- O_i near the a-ZrO<sub>2</sub>/a-Al<sub>2</sub>O<sub>3</sub> interface, inside the amorphous Al<sub>2</sub>O<sub>3</sub> film, 0.9 Å off interface 1, +2 state bonded to 2 aluminum and 1 zirconium, -2 state bonded to 3 aluminum: HSE06 (remark: one site in one model; a metastable level; not converged with the cell's size; its depth differs with its charge; this method missed its lab check) trap energy E<sub>T</sub> − E<sub>V</sub> for the -1/-2 transition, with respect to the a-ZrO<sub>2</sub> valence band 1.34 eV, trap level (-1/-2) below E<sub>C</sub> of a-ZrO<sub>2</sub> 3.72 eV, trap energy E<sub>T</sub> − E<sub>V</sub> for the -1/-2 transition, with respect to the a-Al<sub>2</sub>O<sub>3</sub> valence band 1.36 eV, trap level (-1/-2) below E<sub>C</sub> of a-Al<sub>2</sub>O<sub>3</sub> 4.08 eV